Computed values

DFT-PBE run on tetragonal AlBP₂ (P4̄m2) (remark: without LO-TO splitting) finished: highest-frequency Γ mode without LO–TO splitting = 656 cm⁻¹
PET-OMat-S (machine-learned potential) run on TiNbCo3Al3 (P-4m2) (remark: without LO-TO splitting) finished: highest-frequency Γ mode without LO–TO splitting = 405 cm⁻¹
DFT-PBE run on B1 CZr, uniaxial strain ε = +1.5% along [001] (remark: without LO-TO splitting) finished: highest-frequency Γ mode without LO–TO splitting = 426 cm⁻¹; vs measured: unstrained CZr (Fm-3m): zone-centre TO phonon = 13 THz (zone-centre optical mode, TO and LO not distinguished)
DFT-PBEsol run on hexagonal intermetallic ScCr₂ (P6₃/mmc) (remark: without LO-TO splitting) finished: highest-frequency Γ mode without LO–TO splitting = 308 cm⁻¹